{"formula": "TiRaS3", "sg": "C2221", "xc": "r2SCAN+rVV10", "formation energy from the elements [eV per atom]": -1.96}
{"formula": "ZrLiNF2", "sg": "P3m1", "xc": "DFT-HSE06", "theoretical band gap [eV]": 4.50}
{"formula": "Sn2Pd13Co5", "sg": "P4/mmm", "xc": "DFT-PBE", "formation energy from the elements [eV per atom]": -0.14}
{"formula": "Pt5ZrHf2Sc2", "sg": "Cmcm", "xc": "DFT-r2SCAN", "density ρ [g/cc]": 13.42, "atomisation energy per atom [eV per atom]": 6.73, "D(E_F) [per eV per atom]": 0.596}
{"formula": "ZnNa2H4", "sg": "Fddd", "xc": "DFT-PBE", "shear modulus μ [GPa]": 12, "E-modulus [GPa]": 31}
{"formula": "FeNbGe", "sg": "Pnma", "xc": "DFT-r2SCAN", "incompressibility [GPa]": 174}
{"formula": "CaSrSb", "sg": "I4/mmm", "xc": "r2SCAN+rVV10", "formation energy from the elements [eV per atom]": -1.12}
{"formula": "rhodium oxyhydroxide (RhO2H)", "sg": "Pnnm", "xc": "PBE+D3", "formation energy from the elements [eV per atom]": -0.89}